Simulation summary

Crystal; Space group; Theory; Result
AcB2O4Br; P-1; r2SCAN with spin–orbit coupling; "energy separation of the spin-split valence bands 0.00 meV; k-linear spin-splitting coefficient of the valence band 0.00 eV Å; spin splitting of the conduction band 0.00 meV; conduction-band spin-splitting constant α 0.00 eV Å"
C6H6I2N2O; P-1; r2SCAN with spin–orbit coupling; "energy separation of the spin-split valence bands 0.00 meV; k-linear spin-splitting coefficient of the valence band 0.00 eV Å; spin splitting of the conduction band 0.00 meV; conduction-band spin-splitting constant α 0.00 eV Å"
AsI3F6; P-1; r2SCAN with spin–orbit coupling; "energy separation of the spin-split valence bands 0.00 meV; k-linear spin-splitting coefficient of the valence band 0.00 eV Å; spin splitting of the conduction band 0.00 meV; conduction-band spin-splitting constant α 0.00 eV Å"
Pb2(CN2)Br2; C2/m; r2SCAN with spin–orbit coupling; "energy separation of the spin-split valence bands 0.00 meV; k-linear spin-splitting coefficient of the valence band 0.00 eV Å; spin splitting of the conduction band 0.00 meV; conduction-band spin-splitting constant α 0.00 eV Å"
Ra3Rh2H12; P-3m1; r2SCAN with spin–orbit coupling; "energy separation of the spin-split valence bands 0.00 meV; k-linear spin-splitting coefficient of the valence band 0.00 eV Å; spin splitting of the conduction band 0.00 meV; conduction-band spin-splitting constant α 0.00 eV Å"
FrAuBr2Cl; I4/mmm; r2SCAN with spin–orbit coupling; "energy separation of the spin-split valence bands 0.00 meV; k-linear spin-splitting coefficient of the valence band 0.00 eV Å; spin splitting of the conduction band 0.00 meV; conduction-band spin-splitting constant α 0.00 eV Å"
MgP4O6Cl10; P-1; r2SCAN with spin–orbit coupling; "energy separation of the spin-split valence bands 0.00 meV; k-linear spin-splitting coefficient of the valence band 0.00 eV Å; spin splitting of the conduction band 0.00 meV; conduction-band spin-splitting constant α 0.00 eV Å"
rutile-type calcium chloride; -; r2SCAN with spin–orbit coupling; "energy separation of the spin-split valence bands 0.00 meV; k-linear spin-splitting coefficient of the valence band 0.00 eV Å; spin splitting of the conduction band 0.00 meV; conduction-band spin-splitting constant α 0.00 eV Å"
C2H4N12; P21/c; r2SCAN with spin–orbit coupling; "energy separation of the spin-split valence bands 0.00 meV; k-linear spin-splitting coefficient of the valence band 0.00 eV Å; spin splitting of the conduction band 0.00 meV; conduction-band spin-splitting constant α 0.00 eV Å"
tritin tetroxide; P21/c; r2SCAN with spin–orbit coupling; "energy separation of the spin-split valence bands 0.00 meV; k-linear spin-splitting coefficient of the valence band 0.00 eV Å; spin splitting of the conduction band 0.00 meV; conduction-band spin-splitting constant α 0.00 eV Å"
Tl2CdGeBr6; R3; r2SCAN with spin–orbit coupling; "energy separation of the spin-split valence bands 1 meV; spin splitting of the conduction band 0.00 meV"
Y(NH3)5(BH4)3; P63; r2SCAN with spin–orbit coupling; "energy separation of the spin-split valence bands 0.00 meV; spin splitting of the conduction band 0.00 meV"
AcSCl; P21/c; r2SCAN with spin–orbit coupling; "energy separation of the spin-split valence bands 0.00 meV; k-linear spin-splitting coefficient of the valence band 0.00 eV Å; spin splitting of the conduction band 0.00 meV; conduction-band spin-splitting constant α 0.00 eV Å"
C17H15ClO5; P-1; r2SCAN with spin–orbit coupling; "energy separation of the spin-split valence bands 0.00 meV; k-linear spin-splitting coefficient of the valence band 0.00 eV Å; spin splitting of the conduction band 0.00 meV; conduction-band spin-splitting constant α 0.00 eV Å"
tetragonal thallium indium diselenide; I4/mcm; r2SCAN with spin–orbit coupling; "energy separation of the spin-split valence bands 0.00 meV; k-linear spin-splitting coefficient of the valence band 0.00 eV Å; spin splitting of the conduction band 0.00 meV; conduction-band spin-splitting constant α 0.00 eV Å"
C10H22N4O10; C2; r2SCAN with spin–orbit coupling; "energy separation of the spin-split valence bands 0.00 meV; spin splitting of the conduction band 0.00 meV"
Cs2TlCa2Cl7; I4/mmm; r2SCAN with spin–orbit coupling; "energy separation of the spin-split valence bands 0.00 meV; k-linear spin-splitting coefficient of the valence band 0.00 eV Å; spin splitting of the conduction band 0.00 meV; conduction-band spin-splitting constant α 0.00 eV Å"
Bi4O3(BO3)2; P21/c; r2SCAN with spin–orbit coupling; "energy separation of the spin-split valence bands 0.00 meV; k-linear spin-splitting coefficient of the valence band 0.00 eV Å; spin splitting of the conduction band 0.00 meV; conduction-band spin-splitting constant α 0.00 eV Å"
CH4O2N2; P212121; r2SCAN with spin–orbit coupling; "energy separation of the spin-split valence bands 0.00 meV; spin splitting of the conduction band 0.00 meV"
Pb2IBrF2; P4mm; r2SCAN with spin–orbit coupling; "energy separation of the spin-split valence bands 86 meV; k-linear spin-splitting coefficient of the valence band 0.48 eV Å; spin splitting of the conduction band 0.00 meV; conduction-band spin-splitting constant α 0.13 eV Å"
NaBaAlF6; Pna21; r2SCAN with spin–orbit coupling; "energy separation of the spin-split valence bands 0.00 meV; spin splitting of the conduction band 0.00 meV"
C15H18N4O2; P-1; r2SCAN with spin–orbit coupling; "energy separation of the spin-split valence bands 0.00 meV; k-linear spin-splitting coefficient of the valence band 0.00 eV Å; spin splitting of the conduction band 0.00 meV; conduction-band spin-splitting constant α 0.00 eV Å"
C20H14OS; P21/m; r2SCAN with spin–orbit coupling; "energy separation of the spin-split valence bands 0.00 meV; k-linear spin-splitting coefficient of the valence band 0.00 eV Å; spin splitting of the conduction band 0.00 meV; conduction-band spin-splitting constant α 0.00 eV Å"
GaGeBr; Cmcm; r2SCAN with spin–orbit coupling; "energy separation of the spin-split valence bands 0.00 meV; k-linear spin-splitting coefficient of the valence band 0.00 eV Å; spin splitting of the conduction band 0.00 meV; conduction-band spin-splitting constant α 0.00 eV Å"